Simulation summary

compound	space group	system	method	result
La2RuAlO6	I4/m	+1% biaxial strain in the (001) plane	PBE	density of states within about 0.2 eV of the Fermi level 0.416 states/eV per atom; spin polarisation near the Fermi level -89.80 %; largest spin moment on one atom 0.685 μB
Ti$_2$Ni$_2$GeSi$_3$	Pm, monoclinic	uniaxial strain ε = -1% along [100]	PBE	density of states within about 0.2 eV of the Fermi level 0.626 states/eV per atom; energy relative to the unstrained cell 0.818 meV/atom; uniaxial stress, positive in tension -1.577 GPa
PbSiGe2	R3m	-	PW91	density of states within about 0.2 eV of the Fermi level 0.160 states/eV per atom; mean Fermi velocity 6.083 10⁵ m/s
RuAl	P$\bar{6}$m2, hexagonal	at the lattice parameters of AgAl	PBE	density of states within about 0.2 eV of the Fermi level 1.037 states/eV per atom; mean Fermi velocity 3.763 10⁵ m/s